{"formula": "gas-phase reaction Hf(OMe)4 + HF → HfF(OMe)3 + MeOH", "xc": "CCSD(T)//PBE0-D3(BJ)", "remark": "not checked against measurements", "ΔrH(298 K) [kJ mol⁻¹]": -44.3}
{"formula": "the gas-phase silylation Cu(acac)2 + Si2H6 → Cu(SiH3)(acac) + SiH3OC(CH3)(CHC(CH3)(O))", "case": "acac: acetylacetonate", "xc": "PW6B95-D3(BJ)//ωB97X-D3(BJ)", "remark": "not checked against measurements", "reaction enthalpy ΔHr (298 K) [kJ mol⁻¹]": 81.6}
{"formula": "gas-phase reaction Sc(MeCp)3 → Sc(cyclo[C(CH2)CHCHCHCH])(MeCp) + MeCpH", "case": "MeCpH: 1-methylcyclopentadiene", "xc": "CCSD(T)//PBE0-D3(BJ)", "remark": "not checked against measurements", "heat of reaction, ΔH, at 298 K [kJ mol⁻¹]": 200.3}
{"formula": "gas-phase reaction Ir(allyl)(chd) + H2 → IrH(chd) + propene", "case": "chd: 1,3-cyclohexadiene", "xc": "PBE0-D3(BJ)", "remark": "not checked against measurements", "ΔrH(298 K) [kJ mol⁻¹]": 101.8, "reaction entropy at a temperature of 298 K and a pressure of 1 bar [J/(mol K)]": 67}
{"formula": "gas-phase protolysis Ni(CH2CHCH2)Cp + HI → Ni(CH2CHCH2)I + CpH", "xc": "r²SCAN-D4//ωB97X-D3(BJ)", "remark": "the same calculation in ωB97M-V missed its lab check on transition metals' reaction enthalpies", "reaction enthalpy ΔHr (298 K) [kJ mol⁻¹]": 38.5}
{"formula": "the gas-phase reaction GeMe4 + NH3 → GeMe3(NH2) + CH4", "xc": "ωB97M-V//PBE0-D3(BJ)", "remark": "not checked against measurements", "ΔrH(298 K) [kJ mol⁻¹]": -23.6, "ΔGr at 298 K and 1 bar [kJ mol⁻¹]": -27, "ΔGr at 500 K and 1 bar [kJ mol⁻¹]": -29, "ΔGr at 700 K and 1 bar [kJ mol⁻¹]": -32}
{"formula": "gas-phase reaction SnH3(NHtBu) → SnH3(NH2) + Me2C=CH2", "xc": "PBE0-D3(BJ)", "remark": "not checked against measurements", "ΔrH(298 K) [kJ mol⁻¹]": 67.7, "reaction entropy at a temperature of 298 K and a pressure of 1 bar [J/(mol K)]": 178}
{"formula": "gas-phase reaction SiH3OCH(CH2N(CH3)2)(CH3) → SiH3OC(CH2)(CH3) + HN(CH3)2", "xc": "ωB97M(2)//PBE0-D3(BJ)", "remark": "not checked against measurements", "heat of reaction, ΔH, at 298 K [kJ mol⁻¹]": 71.9}
{"formula": "exchange reaction TaI5(g) + AlH(CH3)2(g) → TaHI4(g) + Al(CH3)2I(g)", "xc": "CCSD(T)//ωB97X-D3(BJ)", "remark": "not checked against measurements", "reaction enthalpy ΔHr (298 K) [kJ mol⁻¹]": -60.2}
{"formula": "bimolecular gas-phase insertion step SiF2 + AlF3 → Al(SiF3)F2", "xc": "ωB97M-V//ωB97X-D3(BJ)", "reaction enthalpy ΔHr (298 K) [kJ mol⁻¹]": -94.7, "ΔGr at 1 bar and 100 °C [kJ mol⁻¹]": -37.3, "ΔGr at 1 bar and 200 °C [kJ mol⁻¹]": -21.3, "ΔGr at 1 bar and 300 °C [kJ mol⁻¹]": -5.3, "ΔGr at 1 bar and 400 °C [kJ mol⁻¹]": 10.5}
{"formula": "gas-phase reaction W((CH3)3CN)2(N(CH3)2)2 → W(CH3C(CH3)N)((CH3)3CN)(N(CH3)2)2 + CH3", "xc": "ωB97M(2)//PBE0-D3(BJ)", "remark": "not checked against measurements", "heat of reaction, ΔH, at 298 K [kJ mol⁻¹]": 313.7}
{"formula": "gas-phase oxidative addition Ru(C2H5)Cp(CO) + CH3CH2I → Ru(C2H5)2CpI(CO)", "xc": "ωB97M-V//ωB97X-D3(BJ)", "remark": "this method missed its lab check on transition metals' reaction enthalpies", "reaction enthalpy ΔHr (298 K) [kJ mol⁻¹]": -38.1, "ΔGr at 1 bar and 100 °C [kJ mol⁻¹]": 35.8, "ΔGr at 1 bar and 200 °C [kJ mol⁻¹]": 55.7, "ΔGr at 1 bar and 300 °C [kJ mol⁻¹]": 75.3, "ΔGr at 1 bar and 400 °C [kJ mol⁻¹]": 94.7}